Computed values

Si(110) slab with H atoms on the remaining surface sites, band of the Si-H stretch of SiH2 bonded to Cl and Ge (2 modes per cell) at the reacting site before the step SiH2Cl* → SiH* + HCl(g) (at two bonded surface atoms (Ge-SiH2Cl and Ge-H)), 1.3 nm² cell
functional: DFT-PBEsol
remark: not checked against measurements
absolute IR intensity A per cell (E-field perpendicular to the surface): 3.2 km/mol

amorphous SiO2 with 4.1 OH per nm², band of the antisymmetric Si-Cl stretch of Cl bonded to Si (3 modes per cell) at the reacting site after the step O-H* + Si2Cl6 → O-Si(SiCl3)Cl2* + HCl (SiCl3 = trichlorosilyl), 1.5 nm² cell
functional: rev-vdW-DF2
remark: not checked against measurements; one small patch, and a learned potential made the glass; the product may have lower forms
absolute IR intensity A per cell (E-field perpendicular to the surface): 64 km/mol